First-principles data

hexagonal LiIr in P6$_3$/mmc was studied in DFT-r2SCAN, where its phonon-limited resistivity at 300 K along the best direction equals 7.15 μΩ cm, its ratio of the highest to the lowest resistivity by direction equals 513.40, its phonon-limited resistivity at 77 K by Ziman's formula in r2SCAN equals 1.87 μΩ cm, its rise of the phonon-limited resistivity with temperature at 300 K in r2SCAN equals 0.354 % per K, its Drude lifetime of the electrons at 300 K in r2SCAN equals 8.7 fs and its plasma energy in r2SCAN equals 7.23 eV.
Within DFT-PBEsol, Mg5In in P-3m1 is found to have a phonon-limited resistivity at 300 K along the best direction of 5.27 μΩ cm, a ratio of the highest to the lowest resistivity by direction of 1.05, a phonon-limited resistivity at 77 K by Ziman's formula of 0.92 μΩ cm, a rise of the phonon-limited resistivity with temperature at 300 K of 0.36 % per K, a Drude lifetime of the electrons at 300 K of 13.9 fs and a plasma energy in PBEsol of 8.05 eV.
tetragonal Mg$_2$Rh in I4/mmm was studied in DFT-r2SCAN, where its phonon-limited resistivity at 300 K along the best direction equals 4.96 μΩ cm, its ratio of the highest to the lowest resistivity by direction equals 1.40, its phonon-limited resistivity at 77 K by Ziman's formula in r2SCAN equals 0.94 μΩ cm, its rise of the phonon-limited resistivity with temperature at 300 K in r2SCAN equals 0.37 % per K, its Drude lifetime of the electrons at 300 K in r2SCAN equals 25.8 fs and its plasma energy in r2SCAN equals 5.56 eV.
Within DFT-PBEsol, tetragonal CsRh$_2$P$_2$ in I4/mmm is found to have a phonon-limited resistivity at 300 K along the best direction of 13.34 μΩ cm, a ratio of the highest to the lowest resistivity by direction of 8.17, a phonon-limited resistivity at 77 K by Ziman's formula of 2.36 μΩ cm, a rise of the phonon-limited resistivity with temperature at 300 K of 0.39 % per K, a Drude lifetime of the electrons at 300 K of 22.1 fs and a plasma energy in PBEsol of 3.42 eV.